DFT results

Crystal, Space group, Method, Mean Au-site bond distance (CN = 8) [Å]
Ta5Au, C2/m, r2SCAN, 2.878